According to r2SCAN ΔSCF on r2SCAN+rVV10 geometries, a C atom (in C10H29N4Ta; bonded to 3 H and C; one of 3 alike) of reacted Ta(NtBu)(NMe2)3 (turned into C10H29N4Ta (with H2 from the slab, on O)) on α-cristobalite SiO$_2$(101) with 4.9 Q³ silanols/nm² (θ = 0.61 nm⁻²) (remark: not checked against measurements; other products may be lower) has a core-level C 1s binding-energy shift (relative to C bonded to 3 H and C in gaseous Ta(NtBu)(NMe2)3) of 0.65 eV, an initial-state part of the C 1s shift (relative to C bonded to 3 H and C in gaseous Ta(NtBu)(NMe2)3) of 1.13 eV and a final-state (screening) part of the C 1s shift (relative to C bonded to 3 H and C in gaseous Ta(NtBu)(NMe2)3) of -0.48 eV.